Computed values

formula, system, method, theoretical direct band gap [eV]
InSe, "nanosheet, bilayer, 0° twist, Se at the hollow site", HSE06, 1.814
MoSe2, "sheet, two layers, turned 180°, Se over a hollow", HSE06@PBE, 2.026